When Mg2SSe (No. 115) (on the lattice of Pt2SSe) is calculated with LDA, the computed Eg is 0.00 eV.
When scandium indium nitride (ScInN2) (No. 59) is calculated with BLYP, the computed Eg is 1.76 eV.
When barium platinum arsenide (BaPt2As) (No. 122) is calculated with HISS, the computed Eg is 0.00 eV.
When AgAuCdGeTe4 (No. 82) is calculated with HSE06, the computed Eg is 0.41 eV.
When InGa3P2Sb2 (No. 160) (+3% shear strain between [11-20] and [1-100]) is calculated with PBEsol, the computed Eg is 0.00 eV.
We ran OFR2 on NbRu5 (P-62m) and found that its computed Eg is 0.00 eV.
We ran LDA on SrSnNb2O8 (C2/m) and found that its computed Eg is 3.99 eV.
When SrCaZrPbO6 (No. 146) (+0.8% uniaxial strain along [1-100]) is calculated with evGW0@PBEsol, the computed Eg is 3.82 eV.